Simulation summary

Calculations on the aqueous cleavage of the Si-Ge bond of SiH2F-GeH3 (a cluster model of SiGe) by F⁻ (3 further explicit waters, etchant at 1 mol/L, associative path) with LC-ωPBE-D3(BJ)/SMD//B3LYP-D4 (remark: this method missed its lab check) yield a Gibbs energy of the reactant complex relative to the separated reactants (25 °C) of 41.0 kJ/mol, a Gibbs energy of the first intermediate relative to the separated reactants (adduct, 25 °C) of 5.1 kJ/mol, a Gibbs energy of the second intermediate relative to the separated reactants (adduct, 25 °C) of 56.6 kJ/mol, a Gibbs energy of the third transition state relative to the separated reactants (Si-Ge breaks, 25 °C) of 72.0 kJ/mol, a Gibbs energy of the third intermediate relative to the separated reactants (with the bond broken and a new group on the center, 25 °C) of 47.3 kJ/mol and a Gibbs energy of the fourth transition state relative to the separated reactants (H transfer, 25 °C) of 46.9 kJ/mol.
Calculations on Si-Si bond cleavage in Si(SiH3)2(OH)-SiH3 (a cluster model of silicon) by HF in aqueous solution (no further explicit waters, etchant at 1 mol/L, direct path with no adduct) with ωB97M-V/C-PCM//B3LYP-D4 (remark: this method missed its lab check) yield a Gibbs energy of the reactant complex relative to the separated reactants (25 °C) of 4.6 kJ/mol, a Gibbs energy of the transition state relative to the separated reactants (Si-F forms, Si-Si breaks and H transfer, 25 °C) of 163.1 kJ/mol and a Gibbs energy of the product complex relative to the separated reactants (25 °C) of -106.6 kJ/mol.
With ωB97M-V/C-PCM//B3LYP-D4, we obtain for Si–C bond cleavage in the SiC or SiCO cluster model Si(CH2SiH3)2F-CH2SiH3 by HF in aqueous solution (3 further explicit waters, etchant at 1 mol/L, associative path) (remark: this method missed its lab check) a Gibbs energy of the reactant complex relative to the separated reactants (25 °C) of 35.5 kJ/mol, a Gibbs energy of the intermediate relative to the separated reactants (adduct, 25 °C) of 82.0 kJ/mol, a Gibbs energy of the second transition state relative to the separated reactants (Si-C breaks and 2 H transfers, 25 °C) of 171.9 kJ/mol and a Gibbs energy of the product complex relative to the separated reactants (25 °C) of -65.1 kJ/mol.
With r2SCAN-D4/SMD//B3LYP-D4, we obtain for water-induced Ga–N bond scission in aqueous Ga(OH)2(H2O)-NH2 (a molecular model of GaN) (3 further explicit waters, in pure water, hydrolysis) (remark: this method missed its lab check; includes the metal's uptake of water; the metal may hold too few waters) a Gibbs energy of the reactant complex relative to the separated reactants (25 °C) of 4.4 kJ/mol, a Gibbs energy of the transition state relative to the separated reactants (Ga-N breaks, 25 °C) of 39.7 kJ/mol and a Gibbs energy of the product complex relative to the separated reactants (25 °C) of 1.0 kJ/mol.
Calculations on H3PO4-induced splitting of Si(NH2)3-N(CH3)SiH3 (SiCN model cluster) at its Si–N bond under aqueous conditions (3 further explicit waters, etchant at 1 mol/L, associative path) with ωB97M-V/C-PCM//B3LYP-D4 (remark: this method missed its lab check) yield a Gibbs energy of the reactant complex relative to the separated reactants (25 °C) of -4.7 kJ/mol, a Gibbs energy of the first transition state relative to the separated reactants (Si-O forms and H transfer, 25 °C) of 22.2 kJ/mol, a Gibbs energy of the first intermediate relative to the separated reactants (adduct, 25 °C) of -54.6 kJ/mol, a Gibbs energy of the second transition state relative to the separated reactants (2 H transfers, 25 °C) of 7.1 kJ/mol, a Gibbs energy of the second intermediate relative to the separated reactants (adduct, 25 °C) of -9.9 kJ/mol and a Gibbs energy of the third transition state relative to the separated reactants (2 H transfers, 25 °C) of 0.1 kJ/mol.
With PBE0-D3(BJ)/SMD//B3LYP-D4, we obtain for HCl-induced splitting of SiH2(GeH3)-GeH3 (SiGe model cluster) at its Si–Ge bond under aqueous conditions (3 further explicit waters, etchant at 1 mol/L, its parts already together, direct path with no adduct) (remark: this method missed its lab check) a Gibbs energy of the reactant complex relative to the separated reactants (25 °C) of 30.4 kJ/mol, a Gibbs energy of the intermediate relative to the separated reactants (with the bond broken and a new group on the center, 25 °C) of 114.5 kJ/mol and a Gibbs energy of the product complex relative to the separated reactants (25 °C) of 3.3 kJ/mol.
With ωB97M-V/C-PCM//B3LYP-D4, we obtain for the aqueous cleavage of the Sn-O bond of Sn(CH3)(OH)2-OSn(OH)2CH3 (a cluster model of a tin-oxo resist) by F⁻ (3 further explicit waters, etchant at 1 mol/L, a path on which the metal first binds the new group) (remark: this method missed its lab check; includes the metal's uptake of water; the metal may hold too few waters; forms with a further bridge, which can be much lower, were left out) a Gibbs energy of the reactant complex relative to the separated reactants (25 °C) of 8.8 kJ/mol, a Gibbs energy of the intermediate relative to the separated reactants (with the bond whole and a new group other than water on the metal, 25 °C) of -54.2 kJ/mol, a Gibbs energy of the second transition state relative to the separated reactants (Sn-O breaks, 25 °C) of -12.0 kJ/mol and a Gibbs energy of the product complex relative to the separated reactants (25 °C) of -14.9 kJ/mol.
With LC-ωPBE-D3(BJ)/SMD//B3LYP-D4, we obtain for Si–O bond cleavage by H2SO4 in the low-k organosilicate cluster model Si(CH3)(OH)2-OSiH3 in aqueous solution (3 further explicit waters, etchant at 1 mol/L, its parts already together, associative path) (remark: this method missed its lab check) a Gibbs energy of the reactant complex relative to the separated reactants (25 °C) of 10.3 kJ/mol, a Gibbs energy of the first transition state relative to the separated reactants (Si-O forms and H transfer, 25 °C) of 62.6 kJ/mol, a Gibbs energy of the intermediate relative to the separated reactants (adduct, 25 °C) of 56.1 kJ/mol, a Gibbs energy of the second transition state relative to the separated reactants (Si-O breaks and H transfer, 25 °C) of 80.3 kJ/mol and a Gibbs energy of the product complex relative to the separated reactants (25 °C) of 34.7 kJ/mol.
Calculations on the Ge–H bond-breaking reaction of Ge(OH)3-H with HF in water (3 further explicit waters, etchant at 1 mol/L, associative path) with LC-ωPBE-D3(BJ)/SMD//B3LYP-D4 (remark: this method missed its lab check) yield a Gibbs energy of the reactant complex relative to the separated reactants (25 °C) of 25.5 kJ/mol, a Gibbs energy of the first transition state relative to the separated reactants (Ge-F forms and 2 H transfers, 25 °C) of 48.3 kJ/mol, a Gibbs energy of the intermediate relative to the separated reactants (adduct, 25 °C) of 46.5 kJ/mol, a Gibbs energy of the second transition state relative to the separated reactants (Ge-H breaks and H transfer, 25 °C) of 127.2 kJ/mol and a Gibbs energy of the product complex relative to the separated reactants (25 °C) of 0.3 kJ/mol.
With PBE0-D3(BJ)/SMD//B3LYP-D4, we obtain for the aqueous cleavage of the Si-O bond of Si(OSiH3)2(CH3)-OSiH3 (a cluster model of a low-k organosilicate) by NH3 (3 further explicit waters, etchant at 1 mol/L, associative path) (remark: this method missed its lab check) a Gibbs energy of the reactant complex relative to the separated reactants (25 °C) of 34.0 kJ/mol, a Gibbs energy of the first transition state relative to the separated reactants (Si-N forms, 25 °C) of 72.8 kJ/mol, a Gibbs energy of the intermediate relative to the separated reactants (adduct, 25 °C) of 68.2 kJ/mol, a Gibbs energy of the second transition state relative to the separated reactants (Si-O breaks, 25 °C) of 131.8 kJ/mol and a Gibbs energy of the product complex relative to the separated reactants (25 °C) of 72.8 kJ/mol.
With PBE0-D3(BJ)/SMD//B3LYP-D4, we obtain for the aqueous cleavage of the Ga-N bond of [Ga(OH)3-NH2]⁻ (a cluster model of GaN in an alkali) by F⁻ (3 further explicit waters, etchant at 1 mol/L, a path on which the metal first binds the new group) (remark: this method missed its lab check; continuum solvation is poor at so high a charge; includes the metal's uptake of water; the metal may hold too few waters) a Gibbs energy of the reactant complex relative to the separated reactants (25 °C) of 10.7 kJ/mol, a Gibbs energy of the first transition state relative to the separated reactants (Ga-F forms, 25 °C) of 43.6 kJ/mol, a Gibbs energy of the intermediate relative to the separated reactants (with the bond whole and a new group other than water on the metal, 25 °C) of 27.6 kJ/mol, a Gibbs energy of the second transition state relative to the separated reactants (Ga-N breaks, 25 °C) of 37.6 kJ/mol and a Gibbs energy of the product complex relative to the separated reactants (25 °C) of 18.3 kJ/mol.
Calculations on the Ge(GeH3)(OH)2-GeH3 + H3PO4 reaction in water (Ge-Ge cleavage, Ge cluster model) (3 further explicit waters, etchant at 1 mol/L, associative path) with r2SCAN-D4/SMD//B3LYP-D4 (remark: this method missed its lab check) yield a Gibbs energy of the reactant complex relative to the separated reactants (25 °C) of 0.0 kJ/mol, a Gibbs energy of the first transition state relative to the separated reactants (Ge-O forms and H transfer, 25 °C) of 109.9 kJ/mol, a Gibbs energy of the first intermediate relative to the separated reactants (adduct, 25 °C) of 84.7 kJ/mol, a Gibbs energy of the second transition state relative to the separated reactants (Ge-Ge breaks, 25 °C) of 129.5 kJ/mol, a Gibbs energy of the second intermediate relative to the separated reactants (with the bond broken and a new group on the center, 25 °C) of 111.2 kJ/mol and a Gibbs energy of the product complex relative to the separated reactants (25 °C) of -2.7 kJ/mol.
With PBE0-D3(BJ)/SMD//B3LYP-D4, we obtain for the reaction of aqueous HF with Ga(OH)2(H2O)-OSn(OH)3 (a model cluster for oxides of In, Ga, Zn or Sn, including IGZO and ITO) that breaks the Ga-O bond (3 further explicit waters, etchant at 1 mol/L, a path on which the metal first binds the new group) (remark: this method missed its lab check; includes the metal's uptake of water; the metal may hold too few waters; forms with a further bridge, which can be much lower, were left out) a Gibbs energy of the reactant complex relative to the separated reactants (25 °C) of -31.6 kJ/mol, a Gibbs energy of the first transition state relative to the separated reactants (Ga-F forms and H transfer, 25 °C) of -6.9 kJ/mol, a Gibbs energy of the intermediate relative to the separated reactants (with the bond whole and a new group other than water on the metal, 25 °C) of -73.4 kJ/mol, a Gibbs energy of the second transition state relative to the separated reactants (Ga-O breaks, 25 °C) of -30.3 kJ/mol and a Gibbs energy of the product complex relative to the separated reactants (25 °C) of -47.5 kJ/mol.
Calculations on the aqueous cleavage of the Si-Ge bond of Si(GeH3)2F-GeH3 (a cluster model of SiGe) by HF2⁻ (3 further explicit waters, etchant at 1 mol/L, associative path) with ωB97M-V/SMD//B3LYP-D4 (remark: this method missed its lab check) yield a Gibbs energy of the reactant complex relative to the separated reactants (25 °C) of 19.6 kJ/mol, a Gibbs energy of the first intermediate relative to the separated reactants (adduct, 25 °C) of 18.3 kJ/mol, a Gibbs energy of the second intermediate relative to the separated reactants (with the bond broken and a new group on the center, 25 °C) of 49.2 kJ/mol and a Gibbs energy of the product complex relative to the separated reactants (25 °C) of -86.1 kJ/mol.
With LC-ωPBE-D3(BJ)/SMD//B3LYP-D4, we obtain for hydrolysis of Si(NH2)3–NHCH3 (a cluster mimicking SiCN) at the Si–N bond promoted by H3PO4(aq) (3 further explicit waters, etchant at 1 mol/L, associative path) (remark: this method missed its lab check) a Gibbs energy of the reactant complex relative to the separated reactants (25 °C) of -35.6 kJ/mol, a Gibbs energy of the first transition state relative to the separated reactants (Si-O forms, 25 °C) of -7.8 kJ/mol, a Gibbs energy of the first intermediate relative to the separated reactants (adduct, 25 °C) of -39.4 kJ/mol, a Gibbs energy of the second transition state relative to the separated reactants (2 H transfers, 25 °C) of -38.8 kJ/mol, a Gibbs energy of the second intermediate relative to the separated reactants (adduct, 25 °C) of -93.3 kJ/mol and a Gibbs energy of the third transition state relative to the separated reactants (Si-N breaks, 25 °C) of -45.4 kJ/mol.
With PBE0-D3(BJ)/SMD//B3LYP-D4, we obtain for the aqueous cleavage of the Si-Si bond of Si(SiH3)2(OH)-SiH3 (a cluster model of silicon) by two HF (3 further explicit waters, etchant at 1 mol/L, its parts already together, associative path) (remark: this method missed its lab check) a Gibbs energy of the reactant complex relative to the separated reactants (25 °C) of 28.8 kJ/mol, a Gibbs energy of the first transition state relative to the separated reactants (Si-F forms and 3 H transfers, 25 °C) of 71.6 kJ/mol, a Gibbs energy of the first intermediate relative to the separated reactants (adduct, 25 °C) of 67.1 kJ/mol, a Gibbs energy of the second transition state relative to the separated reactants (Si-Si breaks, 25 °C) of 109.0 kJ/mol, a Gibbs energy of the second intermediate relative to the separated reactants (with the bond broken and a new group on the center, 25 °C) of 94.7 kJ/mol and a Gibbs energy of the product complex relative to the separated reactants (25 °C) of -61.2 kJ/mol.
Calculations on the aqueous cleavage of the Si-C bond of Si(CH2SiH3)2(OH)-CH2SiH3 (a cluster model of SiC or SiCO) by OH⁻ (3 further explicit waters, etchant at 1 mol/L, associative path) with r2SCAN-D4/SMD//B3LYP-D4 (remark: this method missed its lab check) yield a Gibbs energy of the reactant complex relative to the separated reactants (25 °C) of -8.0 kJ/mol, a Gibbs energy of the first transition state relative to the separated reactants (Si-O forms, 25 °C) of 64.4 kJ/mol, a Gibbs energy of the intermediate relative to the separated reactants (adduct, 25 °C) of 51.1 kJ/mol, a Gibbs energy of the second transition state relative to the separated reactants (Si-C breaks and H transfer, 25 °C) of 116.6 kJ/mol and a Gibbs energy of the product complex relative to the separated reactants (25 °C) of -87.4 kJ/mol.
With PBE0-D3(BJ)/SMD//B3LYP-D4, we obtain for H3PO4-induced scission of the Si–O linkage of Si(OH)F2-OH in the aqueous phase (3 further explicit waters, etchant at 1 mol/L, associative path) (remark: this method missed its lab check) a Gibbs energy of the reactant complex relative to the separated reactants (25 °C) of 10.0 kJ/mol, a Gibbs energy of the first transition state relative to the separated reactants (Si-O forms, 25 °C) of 34.5 kJ/mol, a Gibbs energy of the first intermediate relative to the separated reactants (adduct, 25 °C) of 17.2 kJ/mol, a Gibbs energy of the second intermediate relative to the separated reactants (adduct, 25 °C) of 28.9 kJ/mol, a Gibbs energy of the third intermediate relative to the separated reactants (adduct, 25 °C) of 30.1 kJ/mol and a Gibbs energy of the third transition state relative to the separated reactants (Si-O breaks, 25 °C) of 32.6 kJ/mol.
Calculations on Si–N bond cleavage in Si(NH2)3-N(CH3)SiH3 (a cluster model of SiCN) by OH⁻ in aqueous solution (3 further explicit waters, etchant at 1 mol/L, associative path) with ωB97M-V/C-PCM//B3LYP-D4 (remark: this method missed its lab check) yield a Gibbs energy of the reactant complex relative to the separated reactants (25 °C) of 35.3 kJ/mol, a Gibbs energy of the first transition state relative to the separated reactants (Si-O forms, 25 °C) of 68.2 kJ/mol, a Gibbs energy of the first intermediate relative to the separated reactants (adduct, 25 °C) of 45.1 kJ/mol, a Gibbs energy of the second transition state relative to the separated reactants (H transfer, 25 °C) of 51.4 kJ/mol, a Gibbs energy of the second intermediate relative to the separated reactants (adduct, 25 °C) of 14.0 kJ/mol and a Gibbs energy of the third intermediate relative to the separated reactants (adduct, 25 °C) of 73.0 kJ/mol.
Calculations on the SiON wet-etch step in which F⁻ cleaves the Si-O bond of the model cluster Si(NHSiH3)2(OH)-OSiH3 in water (3 further explicit waters, etchant at 1 mol/L, associative path) with LC-ωPBE-D3(BJ)/SMD//B3LYP-D4 (remark: this method missed its lab check) yield a Gibbs energy of the reactant complex relative to the separated reactants (25 °C) of 30.4 kJ/mol, a Gibbs energy of the first transition state relative to the separated reactants (Si-F forms, 25 °C) of 48.8 kJ/mol, a Gibbs energy of the intermediate relative to the separated reactants (adduct, 25 °C) of 30.1 kJ/mol, a Gibbs energy of the second transition state relative to the separated reactants (Si-O breaks, 25 °C) of 81.0 kJ/mol and a Gibbs energy of the product complex relative to the separated reactants (25 °C) of 45.8 kJ/mol.
Calculations on Si(SiH3)2(OH)-SiH3 + HF + H3O⁺ (aqueous Si–Si cleavage, Si cluster model) (3 further explicit waters, etchant at 1 mol/L, its parts already together, associative path) with LC-ωPBE-D3(BJ)/SMD//B3LYP-D4 (remark: this method missed its lab check) yield a Gibbs energy of the reactant complex relative to the separated reactants (25 °C) of 25.5 kJ/mol, a Gibbs energy of the first transition state relative to the separated reactants (Si-F forms and 3 H transfers, 25 °C) of 87.1 kJ/mol, a Gibbs energy of the intermediate relative to the separated reactants (adduct, 25 °C) of 89.7 kJ/mol and a Gibbs energy of the second transition state relative to the separated reactants (Si-Si breaks and 2 H transfers, 25 °C) of 141.4 kJ/mol.
With ωB97M-V/SMD//B3LYP-D4, we obtain for Si–C bond cleavage in the SiC or SiCO cluster model Si(OH)3-CH(SiH3)2 by HF in aqueous solution (3 further explicit waters, etchant at 1 mol/L, associative path) (remark: this method missed its lab check) a Gibbs energy of the reactant complex relative to the separated reactants (25 °C) of 18.4 kJ/mol, a Gibbs energy of the first transition state relative to the separated reactants (Si-F forms, 25 °C) of 57.5 kJ/mol, a Gibbs energy of the intermediate relative to the separated reactants (adduct, 25 °C) of 53.4 kJ/mol, a Gibbs energy of the second transition state relative to the separated reactants (Si-C breaks and 2 H transfers, 25 °C) of 134.8 kJ/mol and a Gibbs energy of the product complex relative to the separated reactants (25 °C) of -78.7 kJ/mol.
With r2SCAN-D4/SMD//B3LYP-D4, we obtain for Ge–Si bond oxidation by aqueous H2O2/HCl in the Ge(SiH3)(OH)2-SiH3 cluster model of SiGe (3 further explicit waters, etchant at 1 mol/L, its parts already together, multistep oxidation) (remark: this method missed its lab check) a Gibbs energy of the reactant complex relative to the separated reactants (25 °C) of -5.0 kJ/mol, a Gibbs energy of the first transition state relative to the separated reactants (Si-O forms, Ge-Si breaks and 2 H transfers, 25 °C) of 71.7 kJ/mol, a Gibbs energy of the intermediate relative to the separated reactants (with the bond broken and nothing in its place, 25 °C) of 14.1 kJ/mol, a Gibbs energy of the second transition state relative to the separated reactants (Ge-O forms, O-O breaks and 2 H transfers, 25 °C) of 32.2 kJ/mol and a Gibbs energy of the product complex relative to the separated reactants (25 °C) of -444.4 kJ/mol.
Calculations on breaking of the Si–O bond in the SiO2 model compound SiF3-OSi(OH)3 by HF combined with H3PO4 under aqueous conditions (3 further explicit waters, etchant at 1 mol/L, its parts already together, associative path) with LC-ωPBE-D3(BJ)/SMD//B3LYP-D4 (remark: this method missed its lab check) yield a Gibbs energy of the reactant complex relative to the separated reactants (25 °C) of 25.1 kJ/mol, a Gibbs energy of the first transition state relative to the separated reactants (Si-F forms and H transfer, 25 °C) of 32.6 kJ/mol, a Gibbs energy of the first intermediate relative to the separated reactants (adduct, 25 °C) of 5.5 kJ/mol, a Gibbs energy of the second transition state relative to the separated reactants (Si-O forms, 25 °C) of 30.1 kJ/mol, a Gibbs energy of the second intermediate relative to the separated reactants (adduct, 25 °C) of 12.5 kJ/mol and a Gibbs energy of the third intermediate relative to the separated reactants (adduct, 25 °C) of 12.8 kJ/mol.